orthorhombic Sr$_{2}$Pd$_{3}$(110) (Cmce), thickness t = 7.2 Å by HSE06 hybrid DFT => calculated E$_{g}$ 0.0 eV
tetragonal CaMg$_{2}$Cu$_{4}$(100) (I4/mcm), thickness t = 7.7 Å by DFT-LDA => calculated E$_{g}$ 0.0 eV
orthorhombic Al$_{2}$NP(110) (Pmc2$_{1}$), thickness t = 12.0 Å by HISS => calculated E$_{g}$ 2.8 eV
Rb2PBr5, (100) film, about 12 Å thick (on the ordered crystal's own axes), with Cl for the outermost Br by HSE12s => calculated E$_{g}$ 3.1 eV
trigonal Nb$_{5}$Mo$_{4}$(10$\bar{1}$0) (P$\bar{3}$m1), thickness t = 7.8 Å by r2SCAN meta-GGA => calculated E$_{g}$ 0.0 eV
tetragonal ScPtAg(001) (P4/nmm), thickness t = 8.7 Å by HSE06 hybrid DFT => calculated E$_{g}$ 0.0 eV
tetragonal Ca$_{3}$Ag$_{2}$Zn(110) (P4/mmm), thickness t = 7.7 Å by r2SCAN meta-GGA => calculated E$_{g}$ 0.0 eV
Rh2AgZn3 (Cmmm), (010) surface, 12.7 Å film by HSE06 hybrid DFT => calculated E$_{g}$ 0.0 eV